First-principles data

r2SCAN+rVV10 gives gallium niobate in I4̄ (remark: doubtful) a hole mass (harmonic mean over directions) of 4.837 m_e.

optB88-vdW gives Ba2Ca8ZnCd in I4/mmm a density of states within about 0.4 eV of the Fermi level of 1.120 states/eV per atom, a shear modulus (Hill average) of 9.45 GPa, a Young's modulus (Hill average) of 24.10 GPa, a highest zone-centre vibration of the computed cell of 169.4 cm⁻¹, a Poisson's ratio (Hill average) of 0.276 and a longitudinal speed of sound in a polycrystal of 3.348 km/s.

hybrid DFT (HSE06) gives Ca₂GaPt₂ in Immm a lowest optical phonon at the zone centre (negative if imaginary) of 96.15 cm⁻¹.

DFT-PBEsol gives CrF₅Li₂O in Cm an elastic Debye temperature of 355.3 K.

DFT-PBEsol gives Al₂Ta in P6/mmm (on the lattice of ZrAl2) a lowest optical phonon at the zone centre (negative if imaginary) of -33.13 cm⁻¹.

DFT (r2SCAN) predicts that AgLa₅S₈ in I4̄ has a lowest optical phonon at the zone centre (negative if imaginary) of 17.40 cm⁻¹, a mean electronic relative permittivity of 7.367, a long-wavelength refractive index (mean over directions) of 2.714 and a birefringence (extraordinary less ordinary index) of -0.019.

DD-RSH-CAM gives cadmium hafnate in R3̄ (on the lattice of MgHfO3) a calculated band gap of 6.5 eV.

PET-MAD-S 1.6 (machine-learned potential) predicts that C₄TiV₃ in Pmm2 has a formation energy of -0.1 eV per atom.

vdW-DF2 gives Li4Ta3NbO12 in Im-3m a volume of 13 Å³ per atom.

DFT (r2SCAN) gives CdKP in P4/nmm (remark: doubtful) a hole mass (harmonic mean over directions) of 0.569 m_e.

rVV10 predicts that ordered GeS₀.₅Se₁.₅ in Pmn2₁ has a formation energy of -0.1 eV per atom.

SevenNet-0 (machine-learned potential) gives BiLi₂S₄Sb in P2/m a lowest optical phonon at the zone centre (negative if imaginary) of -78.73 cm⁻¹.

DFT-PBEsol gives ordered AlP₀.₂₅As₀.₂₅Sb₀.₅ in R3m (remark: without LO-TO splitting) a highest zone-center phonon of 415 cm⁻¹.

DFT (r2SCAN) gives ordered In₀.₄Ga₀.₆P₀.₈Sb₀.₂ in R3m (+0.8% biaxial strain in the (0001) plane) a calculated band gap of 0.0 eV.

DFT-PBEsol predicts that Cu₂HgS₄Sn in I4̄2m (-1.6% uniaxial strain along [100]) has a lowest optical phonon at the zone centre (negative if imaginary) of 44.31 cm⁻¹.

WC gives KLiS in P6̄m2 a formation energy of -1.3 eV per atom.